First-principles data

| Compound | Case | Method | Remark | Result |
|---|---|---|---|---|
| clean Si(001)-2×1 with a single C atom immediately beneath the site | reaction BH3(g) → BH2* + H* (dissociative adsorption) at the two atoms of one dimer (bare Si and bare Si), periodic surface cell, 2.36 nm² | r2SCAN+rVV10 | this method missed its lab check on barriers | forward reaction barrier from the adsorbed state 0.13 eV; ETS relative to separated reactants -2.19 eV; activation energy of the reverse reaction 0.09 eV |
| (2×1) Si(100) with Cl on every dimer atom, one each | etch step Cl2(g) → Cl (held as an anion, near the surface but with no covalent bond to it) + Cl (on the site's own Si and its neighbour Si), with the surface's Si-Si (the named bond) parted (the first reaction of Cl2 near the Si-Si dimer bond of (*Ge)2(*SiCl)SiCl; Ge in place of two of the site's Si neighbours), 1.18 nm^2 surface supercell | r2SCAN+rVV10 | this method missed its lab check on barriers; another bond may react more easily | intrinsic barrier from the adsorbed state 0.63 eV; transition state energy with respect to the separated reactants 0.46 eV; activation energy of the reverse reaction 0.69 eV; overall activation barrier (maximum energy increase from any state to a subsequent one) 0.63 eV |
| H-capped In0.5Ga0.5P(001)-2×2 | reaction CH3(g) + H* → CH4(g) (abstraction by a radical) at a surface P atom, one hydrogen bonded to each dimer, in-plane cell area 1.28 nm² | r2SCAN+rVV10 | this method missed its lab check on barriers; no saddle was found; one random arrangement of the alloy | barrier height with respect to the start of the path 0.00 eV; Ea,overall incl. desorption (largest energy increase from any state to a later one) 0.15 eV |
| single-silanol-terminated (101) surface of α-cristobalite SiO2 with a hydroxyl density of 4.9 nm⁻² | etch step (*O)Si(CH3)3 + HF(g) + NH3(g) → *OH + NH3(g) + SiF(CH3)3(g) (HF breaking the last Si-O back bond, with NH3 as the proton's relay), supercell cross-section 1.63 nm² | rev-vdW-DF2//r2SCAN+rVV10 | r2SCAN+rVV10 missed its lab check on barriers; a higher saddle may lie on the way; a lower path may exist; other bonds change too; the saddle covers only a later part of the step | ΔE‡ relative to the adsorbed reactants 1.26 eV; TS energy relative to isolated reactants -0.30 eV; effective activation energy Ea,eff (largest rise from any state to any subsequent state, desorption included) 1.53 eV |
| bare Cu(111) | reaction SiH3(nBu) → C4H11Si* + H* (by C-H scission; SiH3(nBu) = butylsilane), 0.88 nm² cell | rev-vdW-DF2//r2SCAN+rVV10 | r2SCAN+rVV10 missed its lab check on barriers | transition-state energy relative to the adsorbed state 1.25 eV; ETS relative to the separated reactants 0.73 eV |
| bare TiN(100) | reaction Mo(C6H6)2 → C12H11Mo* + H* (by C-H scission, on the surface's metal atoms) at a full inhibitor layer of butanethiol (bound by BuSH → C4H9S* + ½ H2; 5.6 per nm²), 1.78 nm² cell | r2SCAN+rVV10 | not checked against measurements; from a constrained structure, not a true saddle; its electronic state is in doubt; the inhibitors move aside, over an unknown barrier; the reference layer relaxed to a lower form | transition-state energy relative to the adsorbed state 7.00 eV |
| otherwise clean GaN(11-20) surface | reaction CH3* → CH2* + H* (decomposition of an adsorbed fragment; the group's H moves to a surface N atom that is three or more bonds from its site, and its C atom bonds to a surface Ga atom that is two bonds from its site) at two bonded surface atoms (Ga-CH3 and N-H), periodic surface cell, 1.14 nm² | r2SCAN+rVV10 | this method missed its lab check on barriers; a structure isn't fully relaxed | activation energy 2.26 eV; activation energy of the reverse reaction 0.68 eV |
| amorphous Si3N4 with F and NH surface densities of 4.3 and 4.3 nm⁻², respectively | reaction SiMe3(NMe2) → SiMe3* + NMe2* (opening one of the surface's Si-N bonds; SiMe3(NMe2) = (dimethylamino)trimethylsilane), simulation cell cross-section 1.16 nm² | HSE06-D3(BJ)//r2SCAN+rVV10 | r2SCAN+rVV10 missed its lab check on barriers; its edge-sharing tetrahedra may be unusually reactive; one patch of a glass that a learned potential made; the saddle covers only part of the step; the slab has a lower form | transition-state energy relative to the adsorbed state 1.00 eV; ETS relative to the separated reactants 0.15 eV |
| Mo (110), bare | reaction Mo(PhEt)2 → C16H19Mo* + H* (by C-H scission; Mo(PhEt)2 = bis(ethylbenzene)molybdenum) at a full inhibitor layer of aniline (bound by aniline → C6H6N* + ½ H2; 2.6 per nm²), simulation cell cross-section 1.54 nm² | optB88-vdW//r2SCAN+rVV10 | not checked against measurements; a spectator ligand has slipped on or left its metal; an unconfirmed saddle; the inhibitors move aside, over an unknown barrier | transition-state energy relative to the adsorbed state 2.52 eV |
| non-crystalline SiCN hydrogenated to 39 at.% H (cell formula Si36N22C28H54) | reaction Si-N + HBr → Si-Br + H-N of one molecule with one Si-N bond, for cleavage of one typical 1.76 Å bond between the Si under attack (bound to 1 H, 1 N, 2 C) and the departing N (bound to 3 Si, at 106° and 117° to that bond) | rev-vdW-DF2 on r2SCAN+rVV10 geometries | barely checked against measurements; the glass is a bond-switching model; probably about 0.2 eV too low, to judge by coupled cluster on molecules; the highest of 2 saddles; next to no barrier is left with zero-point energy | activation energy Ea from the lowest-energy pre-reaction state at the bond 0.01 eV |
| OH-terminated wz-CoO(0001), 5.7 bridge-bonded OH per nm², a model for cobalt's native oxide | reaction O-H* + HfCp(OMe)3 → O-Hf(C5H5)(OMe)2* + MeOH (HfCp(OMe)3 = (cyclopentadienyl)trimethoxohafnium), simulation cell cross-section 1.40 nm² | rev-vdW-DF2//r2SCAN+rVV10 | r2SCAN+rVV10 missed its lab check on barriers; includes a rearrangement of the surface; this method nearly closes the oxide's gap | transition-state energy relative to the adsorbed state 0.52 eV |
| pristine SrO-terminated (001) facet of SrTiO3 in its tetragonal phase | etch step CH2F2(g) → CH2F (on 1 O and 1 Sr) + F (on 2 Sr) (CH2F2 breaking its C-F bond), 1.21 nm^2 surface supercell | RPBE//r2SCAN+rVV10 | not checked against measurements | intrinsic barrier from the adsorbed state 1.93 eV; transition state energy with respect to the separated reactants 1.85 eV; activation energy of the reverse reaction 3.90 eV |
| Co (0001), bare | reaction MoCl5 → MoCl4* + Cl* at a full inhibitor layer of aniline (bound by aniline → C6H6N* + ½ H2; 2.0 per nm²), less one molecule per cell,, simulation cell cross-section 1.47 nm² | optB88-vdW//r2SCAN+rVV10 | not checked against measurements; an unconfirmed saddle; its electronic state is in doubt | transition-state energy relative to the adsorbed state -0.11 eV |
| non-crystalline Al2O3 with 7.2 surface OH groups per square nanometer | reaction Si(nPr)Cl3 → SiC3H7Cl2* + Cl* (Si(nPr)Cl3 = trichloro(propyl)silane), simulation cell cross-section 1.11 nm² | optB88-vdW//r2SCAN+rVV10 | r2SCAN+rVV10 missed its lab check on barriers; includes a surface proton's move; one patch of a glass that a learned potential made; the slab has a lower form | transition-state energy relative to the adsorbed state 0.40 eV |
| amorphous TiO2 with 4.1 OH per nm² | reaction O-H* + Ru(tmm)(CO)3 → O-Ru(CO)3(tmm·H)* (Ru(tmm)(CO)3 = tricarbonyl(trimethylenemethane)ruthenium), 1.46 nm² cell | r2SCAN+rVV10 | this method missed its lab check on barriers; one patch of a glass that a learned potential made | transition-state energy relative to the adsorbed state 1.13 eV; ETS relative to the separated reactants 0.29 eV |
| (110) surface of RuAl with 9.0 terrace F per nm² | etch step *AlF + *F → AlF2(g) (the Al is an adatom, and takes F from the terrace), 1.00 nm^2 surface supercell | r2SCAN+rVV10 | not checked against measurements; r2SCAN+rVV10's magnetism here may be an artefact | reaction barrier with respect to the path's starting point 0.09 eV; backward barrier from the adsorbed product state 0.37 eV |